Simulation summary

- Hf<sub>4</sub>KN<sub>9</sub>Nb<sub>2</sub> in C2: r2SCAN density ρ 7.05 g/cm³, decomposition energy ΔE<sub>d</sub> (compound minus competing phases) 30 meV atom⁻¹, E<sub>coh</sub> 6.63 eV per atom
- Be3Zn5As4I4 in P1: r2SCAN+rVV10 density ρ 4.88 g/cm³, decomposition energy ΔE<sub>d</sub> (compound minus competing phases) 44 meV atom⁻¹, E<sub>coh</sub> 2.72 eV per atom
- Cu<sub>4</sub>Ti<sub>5</sub> in I4/mmm: r2SCAN density ρ 6.30 g/cm³, decomposition energy ΔE<sub>d</sub> (compound minus competing phases) 31 meV atom⁻¹, E<sub>coh</sub> 4.44 eV per atom, N(E<sub>F</sub>) 0.88 per eV per atom
- CuPSe<sub>2</sub> in P2<sub>1</sub>/c: r2SCAN+rVV10 density ρ 4.82 g/cm³, decomposition energy ΔE<sub>d</sub> (compound minus competing phases) -25 meV atom⁻¹, E<sub>coh</sub> 3.45 eV per atom